Computed values

AuPt₂La₂(100) slab (space group P4/mbm), 11.5 Å film; DFT (r2SCAN); electron work function: 3.07 eV
Ni₅Mn(010) slab (space group Cmmm), 20.9 Å film; hybrid DFT (HSE06) (remark: doubtful); electron work function: 4.06 eV
Al₂FeRu(110) slab (space group Fm3̄m), 4.1 Å film; DFT (PBEsol); electron work function: 4.57 eV
AgPdZr(112̄0) slab (space group P6₃/mmc), 7.1 Å film; HSE03; electron work function: 3.83 eV
MnYGe(101) slab (space group P4/nmm), 10.3 Å film; DFT (r2SCAN) (remark: doubtful); electron work function: 4.31 eV
Co4Ni5 (space group I4/mmm), (100) surface, 11.0 Å film; hybrid DFT (HSE06) (remark: doubtful); electron work function: 4.31 eV
Nb4CrSi3 (space group I4/mcm), (101) surface, 8.8 Å film; DFT (PBEsol); electron work function: 4.20 eV
YPo(001) slab (space group Fm3̄m), 12.5 Å film; DFT (PBEsol); electron work function: 3.39 eV
Hf₂N(001) slab (space group Pnnm), 9.6 Å film; optB88-vdW; electron work function: 3.49 eV
AuTiHfN(001) slab (space group Cmcm), 6.4 Å film; DFT (PBEsol); electron work function: 4.00 eV
IrSn2, (311) film, about 8 Å thick; HISS; electron work function: 4.75 eV
InCu₃(100) slab (space group I4/mmm), 5.7 Å film; DFT (PBEsol); electron work function: 4.49 eV
In₂AuNi(112̄0) slab (space group P3̄m1), 8.3 Å film; HISS; electron work function: 4.27 eV
Fe₃Zr₂Si(101̄0) slab (space group P6₃/mmc), 12.8 Å film; r²SCAN+rVV10; electron work function: 3.97 eV
Ru₂V₅(100) slab (space group C2/m), 9.3 Å film; DFT (PBEsol); electron work function: 4.04 eV
Zn₈Pt₂Mn(010) slab (space group Immm), 10.5 Å film; SOGGA (remark: not the ground state); electron work function: 4.39 eV
VTiO₄(010) slab (space group Imm2), 5.6 Å film; DFT (PBEsol); electron work function: 4.68 eV
InAuLa, (001) film, about 12 Å thick (on the ordered crystal's own axes), with Sr for the outermost La; DFT (r2SCAN); electron work function: 2.71 eV
Al₃NiCoRh(110) slab (space group P4mm), 8.2 Å film; BEEF-vdW; electron work function: 4.96 eV
CuPdSr₃, (010) film, about 8 Å thick (on the ordered crystal's own axes); DFT (r2SCAN); electron work function: 2.64 eV
SnAg₆Mg₈, (10-11) film, about 13 Å thick (on the ordered crystal's own axes), with Li for the outermost Ag; DFT (r2SCAN); electron work function: 3.54 eV
ZnPtZr₄(100) slab (space group C2/m), 16.3 Å film; DFT (PBEsol); electron work function: 4.15 eV
H₂Cd₂O₃, neutral H vacancy (V_{H}) in a sheet, 28-atom cell; DFT (PBEsol) (remark: doubtful); electron work function: 4.55 eV
CuGeP2, (110) film, about 8 Å thick (on the ordered crystal's own axes); DFT (LDA); electron work function: 5.19 eV